AsFe₃ [#223] by revTPSS => cell volume per atom 12 A^3/atom
AgF₃Li₂ [#164] by r²SCAN => electron effective mass m* 1.18 m_0
Mn5Co6Ga [Cmmm] by HSE06 (remark: doubtful: the cell isn't fully relaxed) => formation enthalpy -0.1 eV atom⁻¹
SiGe7 [P-4m2], +1.5% uniaxial strain along [001] by Tersoff (force field) => energy relative to the unstrained structure 1.774 meV atom⁻¹, σ_uniaxial (tensile > 0) 1.694 GPa
CdPPbSb [#24] by PET-OMat-S (machine-learned potential) => compression modulus 38 GPa
BaRu2Ga5 [Immm] by GGA-PBEsol => cell volume per atom 19 A^3/atom
V5Co [Cmmm], +1.5% biaxial strain in the (001) plane, other dimensions held by r²SCAN => computed band gap 0.0 eV
CsCl-type RuV by GGA-PBEsol => elastic stiffness constant C44 107.7 GPa, Poisson's ratio (Voigt–Reuss–Hill average) 0.360, polycrystalline longitudinal sound velocity 6.355 km s⁻¹, polycrystalline transverse sound velocity 2.969 km s⁻¹, elastic-constant Debye temperature T_D 422.2 K